Simulation summary

SiTeS (C2); PET-OMat-S+D3(BJ) (machine-learned potential); arithmetic mean of the Voigt and Reuss shear moduli 8.77 GPa; Hill-averaged Young's modulus 21.80 GPa; Voigt-Reuss-Hill Poisson ratio ν_VRH 0.243
MnAg3Se4 (I-42m), Re substituting for Mn, 1 in 4; GGA-PBEsol; substitution energy 0.84 eV
SnTa₈(1 1 0) surface (I4/mmm), thickness t = 13.9 Å; r²SCAN; work function 4.94 eV
Pd₂Ca₅(0 0 1) surface (C2/c), thickness t = 3.8 Å; GGA-PBEsol; calculated band gap E_g 0.00 eV
Al₁₂CoMn (Amm2), neutral V_Al center (next to 10 Al and 1 Mn), 42-atom supercell, referenced to the pure elements; HSE (remark: doubtful: it includes the strain energy of another functional's geometry); defect formation energy 0.39 eV
WHfBaN₄(1 0 0) surface (P2₁/m), thickness t = 10.8 Å; r²SCAN; specific surface energy 1.06 J/m^2
Na2Tl3Br5, (100) film, about 13 Å thick (on the ordered crystal's own axes), with Ag for the outermost Tl; HSE12+SOC; ionization potential (IP) 7.31 eV
SnSrS₂ (P2₁/m); GGA-PBEsol; electron effective mass 0.24 m_0
Cs2OsO2Cl4 (I4/mmm), (100) surface, 7.2 Å film; HSE; conduction band minimum below the vacuum level 3.54 eV
Cd₂K₂SSe₂ (C2/m); OFR2; volume 28.8 Å³ per atom
ordered AlP₀.₂As₀.₄Sb₀.₄ (R3m), neutral Cuᵢ center, 40-atom supercell, referenced to the pure elements; r²SCAN; defect formation energy 1.63 eV
YSrO (C2/m); HISS; calculated band gap E_g 0.00 eV
In₂Pt(1 0 1) surface (I4/mcm), thickness t = 10.6 Å; AM05 (remark: doubtful); D(E) averaged from about 0.2 eV below to about 0.2 eV above E_F 0.460 states/eV per atom
Ir₄RuY₅(1 1 0) surface (P4/mmm), thickness t = 4.8 Å; HSE; calculated band gap E_g 0.00 eV
Zn₃Au₂ (P3̄m1), Pd_Au center, 1/18 substitution; GGA-PBEsol; substitution energy -0.40 eV
Hf2Sn2S5Se3 (P3m1), As substituting for S (site 4 of 5), 1 in 15; HSE06+D3(BJ) (remark: doubtful); calculated widest gap in the density of states around E_F 1.111 eV; net spin magnetic moment per cell 0.000 μ_B; max. atomic spin moment m_s 0.001 μ_B
Ta₂O₅ (Pmmn), vanadium substituting for Ta, V doping level: 25%; HSE; a-axis lattice constant 3.781 Å; b lattice parameter 12.65 Å; c lattice constant 3.899 Å; average distance from the dopant site to its 6 nearest neighbors 1.930 Å; per-atom volume change ΔV/V_0 -3.194 %
Zr₈C₃N₂ (C2/m); LDA; calculated band gap E_g 0.00 eV
Cu4Al3 (R-3), Zn substituting for Cu (next to 7 Al and 7 Cu), 12.5% Zn; LDA; D(E) averaged from about 0.4 eV below to about 0.4 eV above E_F 0.279 states/eV per atom
Y5Ge3 (P63/mcm), Li substituting for Ge, 16.7% Li; HSE; D(E) averaged from about 0.4 eV below to about 0.4 eV above E_F 0.575 states/eV per atom
ZrLaSbO₆ (P312); HSE12s; calculated direct band gap 5.447 eV
WCo₂Si₂ (Fmmm); r²SCAN; Debye temperature from elastic constants 457.8 K
In₂Ti₆O(1 1 1) surface (Fm3̄m), thickness t = 14.3 Å; HISS (remark: doubtful); work function 4.49 eV
HgScCsF₆ (P312), neutral Oᵢ center, supercell of 27 atoms; DSH; calculated widest gap in the density of states around E_F 8.471 eV; calculated E_LUMO − E_HOMO 8.471 eV
IrNaS₂(101̄0) surface (P3̄m1), thickness t = 15.7 Å; SCAN; ionization potential (IP) 4.71 eV
AlPdPt₂ (P4/mbm), Ga_Al center, 1/8 substitution; r²SCAN+SOC; D(E) averaged from about 0.4 eV below to about 0.4 eV above E_F 0.538 states/eV per atom
K2ZnBr4 (P21/m), Cu substituting for Zn, 25% Cu; r²SCAN+D4; net spin magnetic moment per cell 1 μ_B; max. atomic spin moment m_s 0.512 μ_B
Ni3InAl2 (P4/mmm), (110) surface, 4.1 Å film; PBEsol+DMFT; highest long-lived on-site d-electron moment in the paramagnetic (PM) phase 0.097 μ_B; largest instantaneous d-shell magnetic moment 0.956 μ_B; quasiparticle mass enhancement 1.280
Mg2CdZn5O8 (P3m1), neutral Cd-on-Zn antisite (site 3 of 5), 64-atom cell, from the pure elements; r²SCAN; defect formation energy 1.13 eV
BiAu₂Mg(1 1 0) surface (P4/mmm), thickness t = 7.3 Å; PET-OMat-S (machine-learned potential); specific surface energy 0.51 J/m^2
Cu₃Ag₄(0 0 1) surface (I4/mmm), thickness t = 12.6 Å; r²SCAN; specific surface energy 1.01 J/m^2
GaZnPdRh (F4̄3m); vdW-DF3-opt1; D(E) averaged from about 0.2 eV below to about 0.2 eV above E_F 0.477 states/eV per atom; mean Fermi speed 5.073 10⁵ m/s